At the LDA level, Xe (Fmmm) (remark: doubtful: it includes the strain energy of another functional's geometry) shows a ΔE vs. FCC of 15.79 meV atom⁻¹.
At the TM level, Kr (P6₃/mmc, no. 194) (remark: doubtful: it includes the strain energy of another functional's geometry) shows a ΔE vs. FCC of 2.26 meV atom⁻¹.